Computed values

[r2SCAN+rVV10] NaCl-type GaN with 8.33% Zn and 8.33% Si substitution on the cation sublattice, zero pressure, one Ga₄₀Zn₄Si₄N₄₈ SQS (remark: the same calculation in HSE06 missed its lab check): calculated bandgap energy (counting any defect levels) = 1.16 eV
[r2SCAN+rVV10] vacuum-separated Hf₀.₅Zr₀.₅O₂ (100) slab containing 8 cation planes and constructed from the non-centrosymmetric orthorhombic structure (space group Pca2_1), c-axis polarization, alternating hafnium and zirconium planes, H₂O uptake of 2 per 26 Å² per side (remark: not checked against measurements): avg. cation Bader charge, cation layer no. 1 from positive polar face = 2.66 e, avg. cation Bader charge, cation layer no. 2 from positive polar face = 2.67 e, avg. cation Bader charge, cation layer no. 3 from positive polar face = 2.67 e, avg. cation Bader charge, cation layer no. 4 from positive polar face = 2.67 e, avg. cation Bader charge, cation layer no. 5 from positive polar face = 2.67 e, avg. cation Bader charge, cation layer no. 6 from positive polar face = 2.67 e
[scalar-relativistic ωB97M-V] an isolated pair of neutral Ca and Te atoms, lowest electronic state found, spin-unrestricted (remark: unlike r2SCAN's): Nα − Nβ at R = 0.35 Å = 0.00, Nα − Nβ at R = 1.4 Å = 0.00
[r2SCAN+rVV10] SiCl₄ adsorbed on Ru(0001)-(2×2)-O with 0.25 ML O in hcp hollows, coverage 0.99 per nm², reacted: split into SiCl2 (on O and Ru) and 2 × Cl (on Ru), 2 Si-Cl bonds opened (remark: not checked against measurements; other products may be lower): adsorption energy of the reacted state relative to the gas-phase molecule (negative if exothermic) = -2.98 eV
[DFT-r2SCAN] amorphous Ga2O3, Ga atom (neighbours O at 1.83 and 1.91 Å; H at 1.56 Å; nearest metal Ga at 2.70 Å; 1.12 Å from the defect) at an O vacancy holding one H (charge 0; as H on metal; the missing O was bonded to 3 Ga; nearest metals Ga at 1.1 Å, Ga at 1.8 Å, Ga at 3.0 Å, Ga at 3.5 Å and Ga at 3.7 Å) (remark: not checked against measurements; a learned potential made the glass; this method's Ga and In couplings were 30 to 70% too small in two measured radicals; the isotropic part lacks core polarization; this form is never the stable one in HSE06): ⁶⁹Ga Fermi-contact hyperfine constant = 76.0 MHz, smallest-magnitude principal component of the ⁶⁹Ga HFC tensor = 1.0 MHz, ⁶⁹Ga hyperfine tensor eigenvalue of second-largest magnitude = -2.0 MHz, largest-magnitude principal value of the ⁶⁹Ga hyperfine tensor = 229 MHz
[r2SCAN+rVV10] short-circuited TaN(111)/wz-Al₀.₆₇Sc₀.₃₃N(0001)/TaN(111) heterostructure with each electrode terminated by its N plane, 8 cation layers thick, ordered alloy with minority cations in zigzag chains, rock-salt TaN strained to match the film, abrupt interfaces, single domain (remark: the same calculation in HSE06 missed its lab check; the electrode is strained by up to 5.4%; an electrode reconstructed): electron injection barrier at the electrode from which the polarization points away = 1.34 eV, electron injection barrier at the electrode to which the polarization points = 1.29 eV, hole barrier height for polarization directed away from the interface = 2.00 eV, depth of the valence-band maximum below the electrode Fermi level (P toward the interface) = 2.05 eV
[ωB97M-V/SMD//B3LYP-D4] wet-etch reaction in which aqueous H₃O⁺ hydrolyzes the Si-N bond of SiH(NH₂)₂-NHSiH₃ (a molecular model of polysilazane or H-rich nitride), 1 M etchant, 3 more waters treated explicitly, associative channel (remark: this method missed its lab check): Gibbs free energy change from the separated reactants to the fourth intermediate (an adduct) at 25 °C = -36.8 kJ mol⁻¹, Gibbs free energy of the fifth transition state (3 H transfers) relative to the separated reactants at 25 °C = -10.8 kJ mol⁻¹, relative Gibbs energy of intermediate 5 (adduct, 25 °C, separated reactants = 0) = -84.2 kJ mol⁻¹, free energy of the sixth transition state (Si-N bond breaking) relative to the isolated reactants at 25 °C = -68.8 kJ mol⁻¹, relative Gibbs energy of the post-reaction complex (25 °C, separated reactants as zero) = -106.8 kJ mol⁻¹
[ωB97M-V//ωB97X-D3(BJ)] gas-phase fragmentation reaction [CHF₂CF₂CH₂F]⁺ → [CH₂F]⁺ + CHF₂CF₂, parent molecule: 1,1,2,2,3-pentafluoropropane (remark: not checked against measurements): E_diss at 0 K = 1.80 eV
[PBE0-D3(BJ) on r2SCAN+rVV10 geometries] Si₄O₅N₂ in the amorphous state, one Ne atom, lowest-energy site in one cell, centered 2.91 Å from the nearest atom of the pristine glass, shortest contact Ne–O 2.93 Å (remark: not checked against measurements; a learned potential made the glass): E(host + dissolved gas) − E(host) − E(free gas) = -0.08 eV
[ωB97M-V without VV10//ωB97X-D3(BJ)] gaseous CrO2(NH2)2, name: diamidodioxochromium (remark: not checked against measurements; a structure keeps a stray imaginary mode): mean electronic polarisability at zero frequency = 9.16 Å^3
[harmonic transition-state theory on RPBE//rev-vdW-DF2] step in which adsorbed Al(CH₃)₃Cl and adsorbed Ta(CH₃)₃Cl react to give adsorbed Ta(CH₃)₄Cl and adsorbed Al(CH₃)₂Cl on Al-terminated Al₃Ta(110) (remark: only an estimate, as no saddle converged): log10 of the forward reaction rate per site in s⁻¹ at unit coverages and 200 °C = -5.7, log10 of the forward reaction rate per site in s⁻¹ at unit coverages and 300 °C = -2.7, log10 of the forward reaction rate per site in s⁻¹ at unit coverages and 400 °C = -0.7, log10 of the site-normalized backward rate constant in s⁻¹ at unit coverages, 300 °C = 7.0
[LAK with a full core hole on r2SCAN geometries] amorphous In-Ga-Zn oxide (In:Ga:Zn = 10:1:1), O atom (neighbours In at 2.11 Å (which has 6 O), In at 2.12 Å (4 O), Zn at 2.13 Å (4 O), In at 2.28 Å (3 O); 3.35 Å from the defect) at an O vacancy (charge 0; the missing O was bonded to 3 In; nearest metals In at 1.3 Å, In at 1.9 Å, In at 2.5 Å, In at 3.6 Å and In at 3.6 Å) (remark: such values missed their lab check; a learned potential made the glass; includes a lasting rearrangement of the glass): O K-edge NEXAFS onset shift referenced to the same atom without the defect = 0.25 eV, O K-edge XAS spectral centroid relative to that of the same atom in the absence of the defect = -0.18 eV
[rev-vdW-DF2] TiCl₄ on the bare rhenium (0001) surface, molecularly adsorbed at 0.95 per nm² (remark: the same calculation in r2SCAN+rVV10 missed its lab check): adsorption energy E_ads (negative = exothermic) = -2.75 eV
[r2SCAN+rVV10//rev-vdW-DF2] reaction Al(CH₃)₂F* → Al(CH₃)F* + CH₃* on Al-terminated γ-TiAl(110) (remark: this method puts whole depositions too far uphill; the slab's lower magnetic state isn't used): ΔE_rxn (species adsorbed separately) = 0.12 eV
[DFT-r2SCAN] orthorhombic YSi (space group Cmcm, #63), Y-on-Si antisite (YSi): relaxation volume in a 192-site supercell = 20.2 Å^3, d_min(defect–Si) = 2.78 angstrom, off-center displacement of the Y defect atom = 0.25 angstrom, Bader net charge of the yttrium atom forming the defect = 0.02 e
[detailed balance with unit sticking on r2SCAN+rVV10//rev-vdW-DF2] BH₂F(ads) on Rh(111) (remark: the same calculation in rev-vdW-DF2 missed its lab check on binding energies; some starts fell apart, so it may be short-lived; the slab's lower magnetic state isn't used): log10(k_des/s⁻¹) at 200 °C = 12.5, log10(k_des/s⁻¹) at 300 °C = 12.5, log10(k_des/s⁻¹) at 400 °C = 12.5
[LAK on r2SCAN geometries] amorphous indium-gallium oxide (1:5 In:Ga), H atom (neighbours Ga at 1.69 Å (which has 4 O), In at 1.98 Å (5 O); nearest O at 2.54 and 2.57 Å) at an O vacancy holding one H (charge +1; as H on metal; the missing O was bonded to 1 In and 3 Ga; nearest metals Ga at 2.0 Å, In at 2.3 Å, Ga at 2.4 Å, Ga at 2.9 Å and In at 3.6 Å) (remark: such values missed their lab check, which had only other elements; a learned potential made the glass): C_Q(²H) = 0.081 MHz, EFG asymmetry parameter η = 0.03
[ωB97M-V//ωB97X-D3(BJ)] gaseous CF3CCH2 (remark: not checked against measurements): adiabatic ionisation potential (AIP) = 9.10 eV
[DFT-r2SCAN] InGaZnO₄ in the amorphous state, Zn atom (bonded to 4 O; 2.63 Å from the defect) at an O vacancy holding two H (charge +2; as one H on metal and a hydroxyl; the missing O was bonded to 1 In, 1 Ga and 1 Zn; nearest metals Ga at 1.8 Å, In at 2.4 Å, Zn at 2.5 Å, Zn at 3.0 Å and Ga at 3.6 Å) (remark: such values missed their lab check; a learned potential made the glass; the sign means little, as η is near 1): QCC C_Q for Zn-67 = -12.2 MHz, EFG asymmetry parameter η = 0.98
[HSE06 on r2SCAN geometries] a-InGaZnO (In:Ga:Zn = 3:1:2), Zn atom (bonded to 5 O; 3.64 Å from the defect) at an O vacancy holding one H (charge +1; as H on metal; the missing O was bonded to 4 In; nearest metals In at 2.1 Å, In at 2.3 Å, In at 2.3 Å, In at 2.5 Å and Ga at 3.5 Å) (remark: such values missed their lab check; a learned potential made the glass): QCC C_Q for Zn-67 = 21.3 MHz
[r2SCAN with HSE06 band edges] bixbyite Sc₂O₃, Mg-on-Sc substitution (MgSc), 24d Wyckoff site, 6-fold oxygen coordination, average distance 2.12 Å, chemical potentials equal to those of the pure elements (remark: not checked against measurements): defect formation energy at mid-gap = 3.22 eV, stable charge state q at midgap EF = -1 e
[DFT-PBEsol] hexagonal GaAuMg (space group P6̄2m, #189), at the r2SCAN equilibrium geometry: average Fermi velocity = 9.70 ×10⁵ m/s
[ωB97M-V//ωB97X-D3(BJ)] gas-phase electron-impact dissociative ionization e + InF₃(CO) → InF₃⁺ + CO + 2e (remark: not checked against measurements): thermochemical threshold Eth(0 K) = 13.40 eV
[r2SCAN + Boltzmann transport with a constant mean free path] spinel CuRh2S4 (space group Fd-3m), r2SCAN structure (remark: this method missed its lab check; the mean Hall coefficient's sign depends on the scattering that is assumed; the bands' parts of the mean Hall coefficient nearly cancel, so unequal scattering could change even its sign): low-field Hall coefficient R0 at T = 295 K = 0.815 ×10⁻¹⁰ m³/C